Simulation summary

crystal; symmetry; system; functional; remark; result
Ti2MoAu; Ama2; -; PET-OMAD-S (machine-learned potential); -; lowest optical-branch frequency at the BZ center (negative for an imaginary mode) 82.58 cm-1
Ba3NiO4; R-3c; uniaxial strain ∥ [11-20]: -1.2%; PBEsol; -; lowest optical-branch frequency at the BZ center (negative for an imaginary mode) 57.68 cm-1
ZrS2 (zirconium(IV) sulfide); P6_3mc; (0001) biaxial strain, ε = -3%; HSE06+D3; -; lowest optical-branch frequency at the BZ center (negative for an imaginary mode) 15.94 cm-1
Ti2TaIr; P4_2/mmc; -; PBEsol; -; "lowest optical-branch frequency at the BZ center (negative for an imaginary mode) 115.1 cm-1; basal-plane ρe-ph at 300 K 53.52 uOhm cm; phonon-limited resistivity along the c axis at 300 K 53.89 uOhm cm; electron-phonon coupling strength λ 0.636; electron mean free path at 300 K 2.371 nm"
Ca2Au3Si; R-3m; -; r2SCAN; -; lowest optical-branch frequency at the BZ center (negative for an imaginary mode) 39.94 cm-1
Al3AsSb2; Imm2; at 3 GPa; r2SCAN; -; "lowest optical-branch frequency at the BZ center (negative for an imaginary mode) 67.23 cm-1; mean κ_lat (T = 300 K) 43.08 W/(m K); lattice thermal conductivity (κxx + κyy + κzz)/3 at 300 K with one isotope per element 44.01 W/(m K)"
cubic perovskite potassium tantalum oxide; -; -; r2SCAN; doubtful: two programs disagree under PBEsol; lowest optical-branch frequency at the BZ center (negative for an imaginary mode) -26.68 cm-1
SiCl3; R-3; under 4 GPa; optPBE-vdW; -; lowest optical-branch frequency at the BZ center (negative for an imaginary mode) 54.93 cm-1